DFT results

## SiC (P6₃mc), Fe on Si's site at the Si core of the basal 30° Shockley partial, 4H polytype, Burgers vector 1/3⟨1-100⟩, line along ⟨11-20⟩, glide plane (0001), core structure: glide set, with its core atoms paired along the line, one defect per 12.3 Å of line
DFT-r2SCAN results
remark: this method missed its lab check in Si
dislocation binding energy with the Fermi level at the middle of the band gap, positive if attractive, defect charge -1 in the bulk and 0 at the dislocation core: 1.03 eV
dislocation binding energy of the defect with charge +1, positive if attractive: 1.76 eV
dislocation binding energy of the defect with charge 0, positive if attractive: 1.49 eV
dislocation binding energy of the defect with charge -1, positive if attractive: 0.65 eV
dislocation binding energy of the defect with charge -2, positive if attractive: 0.66 eV